{"compound": "β-N4Si3", "system": "P_N, charge +1, spin 1/2, on the N site with 3 Si at a mean 1.73 Å, about C3h symmetry, nucleus: N with 3 Si at 1.76 Å, 2.78 Å from the atom with the most spin, mean of 2 alike", "method": "HSE06 hybrid DFT", "remark": "this charge is never the stable one", "isotropic ¹⁴N hyperfine coupling a [MHz]": 17.3, "axial ¹⁴N hyperfine coupling b (A∥ = a + 2b) [MHz]": 6.13, "quadrupole coupling eQVzz/h of ¹⁴N [MHz]": -1.68, "field-gradient asymmetry η": 0.00, "net spin on the atom (in its Voronoi cell) [electrons]": 0.116, "net s spin on the atom (in its PAW sphere) [electrons]": 0.007}